DFT results

Q: What does r2SCAN give for a complex of yttrium at the hafnium position and silicon at the hafnium position (YHf–SiHf) in HfO2 [No. 29]?
A: The metastable (1−/2−) charge transition level above the VBM is 4.40 eV and the metastable (2−/3−) charge transition level above the VBM is 4.49 eV.